DFT results

Q: What does DFT (r2SCAN) give for an oxygen divacancy in beta-Ga2O3 (C2/m, no. 12) (3-fold Ga-coordinated O site (mean distance 1.91 Å) and 4-fold Ga-coordinated O site (mean distance 2.01 Å), total magnetic moment 1 μB for q = +3 and 0 μB for q = +2, metastable configuration for q = +2) (remark: one charge is never the lowest (negative U); the pair isn't bound at some charges; the host also self-traps holes; such energies were too low in their lab check)?
A: The vertical hole photoionization energy of the defect in charge state +3 is 2.12 eV.

Task: estimate the HSE06-D3(BJ)//r2SCAN+rVV10 result for the reaction Si-H* + RuCpEt(CO)2 → Si-RuEt(CO)2* + CpH (RuCpEt(CO)2 = dicarbonyl(cyclopentadienyl)(ethyl)ruthenium) on H-terminated Si(100)-(2×1), one H per surface dimer atom (slab cell with a surface area of 1.18 nm²) (remark: r2SCAN+rVV10 missed its lab check on barriers).
Answer: energy barrier with respect to the adsorbed state 1.86 eV and apparent barrier (transition state vs. separated reactants) 1.23 eV

Task: estimate the ωB97M-V//ωB97X-D3(BJ) result for the gas-phase dissociative electron attachment e⁻ + GaMe3(OH2) → GaMe2(OH2)⁻ (as loosely held pieces) + CH3 (remark: not checked against measurements).
Answer: 0 K thermochemical limit for the reaction 2.17 eV

Q: What does DFT (PBEsol) give for the solute Ag on the (0001) surface of Ru (P63/mmc) (unreconstructed, with the A step (close-packed, with a square microfacet), on the vicinal (01-19) surface with terraces 10.5 Å wide on average, between A and B steps in turn, one Ag per 8.1 Å of step, with Ag attached to the step as an adatom) (remark: converged only to about 0.04 eV)?
A: The work function minus that of the bare surface is -0.10 eV.